Simulation summary

crystal & case & method & remark & E$_{seg}$ at the most stable site vs. the same site type in bulk NiAl (negative if bound) [eV] \\
\hline
interstitial F at the Σ3 (112)[1-10] symmetric tilt grain boundary in CsCl-type NiAl & 1.24 solute atoms per nm² & RPBE & not checked against measurements & -0.81 \\